Calculated properties

Within PBEsol on HSE06 geometries, vanadium on the silicon site in zinc-blende Si0.5Ge0.5 (No. 216) (an ordered alloy, charge -1, spin 1, about Td symmetry, nucleus: Si with 4 Ge at 2.39 to 2.40 Å, 7.87 Å from the atom with the most spin, mean of 12 alike) (remark: the isotropic part lacks core polarization) is found to have a ²⁹Si a_iso of 0.09 MHz and an A_dip(²⁹Si) (A∥ = A_iso + 2A_dip) of 0.19 MHz.

Within DD-PBE0 on HSE06 geometries, the S_Si-Te_Si associate in diamond cubic Si (charge +1, spin 1/2, about Cs symmetry, nucleus: Si with 4 Si at 2.35 to 2.37 Å, 5.87 Å from the atom with the most spin, mean of 2 alike) (remark: probably depends on the cell's size; sensitive to the k-mesh; the isotropic part lacks core polarization) is found to have a ²⁹Si a_iso of -15.8 MHz and an A_dip(²⁹Si) (A∥ = A_iso + 2A_dip) of -0.49 MHz.

The point defect Rh_i in β-Si3N4 (charge 0, spin 1/2, about C1 symmetry, nucleus: Si with 4 N at 1.74 to 1.76 Å, 2.52 Å from the atom with the most spin) was studied in DD-PBE0 on HSE06 geometries (remark: the isotropic part lacks core polarization), where its ²⁹Si a_iso equals 5.35 MHz and its A_dip(²⁹Si) (A∥ = A_iso + 2A_dip) equals 0.30 MHz.

Vanadium (V, which isn't a vacancy) on Si's site next to interstitial F in 4H-SiC (P63mc) (4H polytype, charge -2, spin 1, on the hexagonal site of Si, about Cs symmetry, nucleus: Si with 1 F at 1.86 Å and 4 C at 1.88 to 1.95 Å, 3.08 Å from the atom with the most spin, mean of 2 alike) was studied in PBEsol on HSE06 geometries (remark: the isotropic part lacks core polarization), where its ²⁹Si a_iso equals -22.3 MHz and its A_dip(²⁹Si) (A∥ = A_iso + 2A_dip) equals -1.14 MHz.